DFT results

According to optB88-vdW, Se substituting for As (next to 1 As and 5 In) in InGaAs2 (space group Amm2) (1 in 24) (remark: doubtful: it includes the strain energy of another functional's geometry) has a substitution energy of -0.67 eV.
At the HSE06 level, CdSnCl6 (space group R-3) shows a calculated smallest direct gap of 3.346 eV.
According to r²SCAN, the (110) facet of CaScAu4 (space group P4/mmm) (film 10.1 angstroms in thickness) has a density of states within about 0.2 eV of the Fermi level of 0.544 states/eV per atom.
At the r²SCAN level, the (10-10) facet of Mg2Ir3Sb (space group P-3m1) (film 7.7 angstroms in thickness) shows a calculated band gap of 0.00 eV.
At the PET-OMAD-S+D3(BJ) (machine-learned potential) level, CaMg2PBi (space group P3m1) shows a shear modulus (Hill average) of 31.92 GPa, a Young's modulus (Hill average) of 78.97 GPa, an elastic constant C11 of 93.34 GPa, an elastic constant C12 of 38.01 GPa, an elastic constant C13 of 29.43 GPa and an elastic constant C33 of 74.51 GPa.
At the PBEsol level, a neutral Ag vacancy defect (site 3 of 7) in Ag14GaGe (space group Amm2) (vs. pure elements, 32 atoms/cell) shows a defect formation energy of 0.87 eV.
According to PBE0, Al2TeSeS3 (space group Cm) has a calculated band gap of 2.39 eV.
According to GW (G₀W₀@HSE06), ordered Cs1.5Rb0.5CaH4 (space group Amm2) has a calculated band gap of 5.67 eV.
At the SCAN+rVV10 level, the (001) facet of Hf2Ta2C3 (space group C2/m) (film 15.9 angstroms in thickness) (remark: doubtful: it includes the strain energy of another functional's geometry) shows a surface energy of 2.73 J/m2.
At the r²SCAN level, Fe substituting for Mn (next to 12 Ni) in Mn2CoNi5 (space group P4/mmm) (1 in 8) shows a density of states within about 0.4 eV of the Fermi level of 0.620 states/eV per atom, a spin polarisation near the Fermi level of -45.19 %, a net spin moment of the cell of 49.55 μB and a largest spin moment on one atom of 3.659 μB.
According to HSE06, a (100) film of Ti2Nb3Ru5 (about 13 Å thick ({211} on the underlying cubic axes)) has a work function of 4.08 eV.
According to HSE06, a sheet of ZrF4 has a calculated widest gap near the Fermi level of 7.968 eV and a calculated gap between filled and empty levels of 7.968 eV.